Measurements on unstrained TiO2 (anatase, I41/amd) find a hole mass of 0.8 m_e. According to PBEsol, TiO2 (P42/mnm) (in the SnO2 lattice) has a directional harmonic mean hole mass ⟨1/m_h*⟩⁻¹ of 2.550 m0.
At the PBE level, ordered InSe0.25S0.75 (Pm) (+3.6% shear, axes [001] and [010]) (remark: doubtful: it relaxed to a cell whose proportions differ from the given one's by over 8%) shows a directional harmonic mean hole mass ⟨1/m_h*⟩⁻¹ of 0.690 m0, an energy relative to the unstrained structure of 1.614 meV/atom and a σ_shear of 0.541 GPa.
According to LDA, ScGaN2 (R-3m) (+3% uniaxial strain along [11-20]) has a directional harmonic mean hole mass ⟨1/m_h*⟩⁻¹ of 0.648 m0.
At the PBE level, Sr2HfTiO6 (Pmm2) (+3% biaxial strain in the (010) plane, other dimensions held) (remark: doubtful) shows a directional harmonic mean hole mass ⟨1/m_h*⟩⁻¹ of 1.385 m0.
At the SCAN level, a sheet of Bi2S3 (ε_biax = -1% in plane) (remark: doubtful) shows a directional harmonic mean hole mass ⟨1/m_h*⟩⁻¹ of 0.600 m0.
At the LDA level, LiSbO2 (P3m1) (1 GPa) (remark: doubtful) shows a directional harmonic mean hole mass ⟨1/m_h*⟩⁻¹ of 0.124 m0.
At the PBEsol level, TiZr2HfO8 (C222) ([100] axis strained by -3%, remaining dimensions unchanged) (remark: doubtful) shows a directional harmonic mean hole mass ⟨1/m_h*⟩⁻¹ of 2.982 m0.
According to revTPSS, Ba2ZrTiO6 (P4/mmm) (-1.5% uniaxial strain along [110]) (remark: doubtful) has a directional harmonic mean hole mass ⟨1/m_h*⟩⁻¹ of 1.224 m0.